Calculated properties

| Compound | Case | Functional | Remark | Result |
|---|---|---|---|---|
| the reaction SiHBr3* → SiHBr2* + Br* on Mo(110) | - | harmonic transition-state theory on r2SCAN+rVV10//rev-vdW-DF2 | the same calculation in rev-vdW-DF2 missed its lab check on barriers; it probably has a faster way to split | log10 of the forward rate constant in s⁻¹ (200 °C) 12.3; log10 of the forward rate constant in s⁻¹ (300 °C) 12.4; log10 of the forward rate constant in s⁻¹ (400 °C) 12.4; log10 of the backward rate constant in s⁻¹ (300 °C, per site at unit coverages) -13.1; log10 of the reaction probability per collision from the gas (300 °C) 0.0 |
| the gas-phase reaction MoOCl3 → MoOCl2 + Cl | - | optB88-vdW//PBE0-D3(BJ) | - | reaction enthalpy at 298 K 352.7 kJ/mol |
| Hf-doped wurtzite GaN with Hf on 18.8% of cation sites and charge-compensating vacancies on 6.25% of cation sites | zero pressure, one Ga36Hf9N48 SQS, single-domain state | r2SCAN meta-GGA | not checked against measurements; functionals disagree widely | piezoelectric constant e33 0.93 C/m² |
| fluorinated monoclinic HfO2(-111), with 18.3 F per nm² | reaction Hf* + F* + HBr(g) → HfBr* + HF(g) at a top Hf atom (originally bonded to already come out onto the surface, 6.3 Å from its site, and has 6 F), in a rebuilt form of the surface, 1.31 nm² cell | HSE06-D3(BJ)//r2SCAN+rVV10 | not checked against measurements; the surface has many rebuilt forms, and lower ones may exist; the surface is metastable, as it has a lower form | reaction energy of the ligand's uptake -0.11 eV |